{"formula": "hexagonal Au1 Cu1 Fe2 O4", "sg": "P-6m2", "case": "(0001) plane strained biaxially by +1.2%", "xc": "PET-OMat-S (machine-learned potential)", "volume per atom [Å³ per atom]": 13}
{"formula": "hexagonal Fe1 Re3", "sg": "P63/mmc", "xc": "PET-OMat-S (machine-learned potential)", "heat of formation [eV atom⁻¹]": 0.0}
{"formula": "hexagonal Co5 Cr1", "sg": "P-62m", "xc": "PET-OMat-S (machine-learned potential)", "elastic constant C44 [GPa]": 95.30, "ν_VRH": 0.195, "longitudinal sound velocity vl (polycrystalline) [km s⁻¹]": 5.699, "transverse acoustic velocity vT in polycrystalline form [km s⁻¹]": 3.506, "Debye temperature ΘD from the average sound velocity [K]": 521.1}
{"formula": "RaMgBiH", "sg": "P3m1", "xc": "WC", "theoretical E_gap [eV]": 1.4}
{"formula": "tetragonal Ba2 Bi1 Ca2 P1 S1", "sg": "I4mm", "xc": "hybrid DFT (HSE06)", "heat of formation [eV atom⁻¹]": -1.4}
{"formula": "tetragonal Cu2 Hg1 S4 Ti1", "sg": "I-42m", "xc": "DFT (r2SCAN)", "remark": "doubtful", "directionally averaged hole effective mass (harmonic mean) [m₀]": 0.948}
{"formula": "Pt2CuAl4", "sg": "R-3m", "xc": "GAM", "volume per atom [Å³ per atom]": 16}
{"formula": "triclinic C4H4Br2", "sg": "P-1", "xc": "HSE06+D3", "volume per atom [Å³ per atom]": 15}
{"formula": "hexagonal Sb2 Si1 Zr6", "sg": "P-62m", "xc": "AM05", "remark": "doubtful: it includes the strain energy of another functional's geometry", "heat of formation [eV atom⁻¹]": -0.8}
{"formula": "tetragonal Cl1 Er1 La2 O4", "sg": "P4/mmm", "xc": "hybrid DFT (HSE06)", "remark": "not the ground state", "volume per atom [Å³ per atom]": 18}
{"formula": "tetragonal As2 La1 Ni1", "sg": "P4/nmm", "case": "(001) plane strained biaxially by +2%", "xc": "SCAN+rVV10", "theoretical E_gap [eV]": 0.0}
{"formula": "SrCaS4", "sg": "C2/m", "xc": "MACE-MPA-0 (machine-learned potential)", "B0 [GPa]": 40}
{"formula": "B4 magnesium oxide", "xc": "hybrid DFT (HSE06)", "theoretical lowest direct band-gap energy E_dir [eV]": 4.997, "observed": "MgO (magnesia, Fm-3m): band gap = 7.8 eV"}
{"formula": "trigonal Ag2 P4 Sr3 Zn2", "sg": "P-3m1", "xc": "DFT (r2SCAN)", "heat of formation [eV atom⁻¹]": -0.8}
{"formula": "tetragonal Pd6 Sb1 Si1", "sg": "P4/mmm", "xc": "MACE-MPA-0 (machine-learned potential)", "elastic constant C44 [GPa]": 56.00, "ν_VRH": 0.367, "longitudinal sound velocity vl (polycrystalline) [km s⁻¹]": 4.570, "transverse acoustic velocity vT in polycrystalline form [km s⁻¹]": 2.097, "Debye temperature ΘD from the average sound velocity [K]": 281.0}
{"formula": "tetragonal Cu4 Mo1 Ti5", "sg": "P4/mmm", "xc": "MACE-MPA-0 (machine-learned potential)", "elastic constant C44 [GPa]": 57.16, "ν_VRH": 0.349, "longitudinal sound velocity vl (polycrystalline) [km s⁻¹]": 5.215, "transverse acoustic velocity vT in polycrystalline form [km s⁻¹]": 2.513, "Debye temperature ΘD from the average sound velocity [K]": 342.2}
{"formula": "tetragonal ordered LiMg0.5Cd0.5Bi", "sg": "P-4m2", "xc": "DFT-LDA", "B0 [GPa]": 39}
{"formula": "trigonal Cr4 Mo2 V3", "sg": "P-3m1", "case": "[1-100]–[11-20] shear strain: +3%", "xc": "PET-OMat-S (machine-learned potential)", "total energy per atom referenced to zero strain [meV per atom]": 2.785, "shear stress τ [GPa]": 2.292}
{"formula": "trigonal ordered ZrS0.2Se1.8", "sg": "P3m1", "case": "(0001) plane strained biaxially by -2%", "xc": "r²SCAN+D3(BJ)", "total energy per atom referenced to zero strain [meV per atom]": 9.339, "avg. in-plane stress (+ = tension) [GPa]": -3.066}
{"formula": "tetragonal Ag1 Cu5 Mo2 Ti2", "sg": "P4mm", "xc": "WC", "remark": "doubtful: it includes the strain energy of another functional's geometry", "heat of formation [eV atom⁻¹]": 0.1}
{"formula": "tetragonal In2 Pd1 Rh1", "sg": "P4/mmm", "case": "ordered P4/mmm structure with 67% unlike-atom pairs", "xc": "MACE-MPA-0 (machine-learned potential)", "remark": "doubtful: it relaxed to a cell whose proportions differ from the given one's by over 8%", "B0 [GPa]": 122}
{"formula": "tetragonal W1 Zr4", "sg": "I4/m", "xc": "hybrid DFT (HSE06)", "near-Fermi-level density of states (DOS, window half-width ≈ 0.2 eV) [states/eV per atom]": 0.922, "arithmetic mean of the Voigt and Reuss shear moduli [GPa]": 37.17, "Hill-averaged Young's modulus [GPa]": 98.92, "elastic constant C11 [GPa]": 119.4, "elastic constant C12 [GPa]": 87.07, "elastic constant C13 [GPa]": 66.83}
{"formula": "trigonal Co1 Ir1 Ru4", "sg": "P3m1", "case": "uniaxially strained by -0.8% along [11-20]", "xc": "PBEsol+DMFT", "long-time d-shell moment in the paramagnet (maximum over sites) [μ_B]": 0.556, "largest unscreened (instantaneous) d-shell local moment [μ_B]": 1.595, "quasiparticle mass enhancement": 1.478}
{"formula": "rhombohedral Ru7 V6", "sg": "R-3m", "case": "uniaxially strained by +1.5% along [0001]", "xc": "PET-OMat-S (machine-learned potential)", "volume per atom [Å³ per atom]": 14}